[hybrid DFT (HSE06)] a Ge vacancy near the interface of GeO2 on Ge(001), 7.9 Å into the Ge from interface 1, at a site bonded to 4 Ge (remark: one site in one model; not converged with the cell's size; this method missed its lab check): 0/-1 trap level above the germanium valence band edge = 0.05 eV, (0/-1) charge transition level below the CBM of Ge = 0.62 eV, thermodynamic transition level ε(0/-1) relative to the valence band maximum of amorphous GeO2 = 3.57 eV, E_C − E_t (0/-1, a-GeO2) = 1.62 eV, -1/-2 trap level above the germanium valence band edge = 0.18 eV, (-1/-2) charge transition level below the CBM of Ge = 0.49 eV
[DFT (r2SCAN)] missing Ge atom close to the HfO2/Ge(001) heterointerface, on the Ge side, 1.8 Å from interface 1 (HfO2 on the top (001) face of Ge), site with 4 Ge nearest neighbors (remark: one site in one model; one charge is only metastable; the defect moves or rebonds away from this site; includes a wider rearrangement of the stack; not converged with the cell's size; the same calculation in HSE06 missed its lab check): +2/+1 trap level above the germanium valence band edge = 0.75 eV, +2/-2 trap level above the germanium valence band edge = 0.58 eV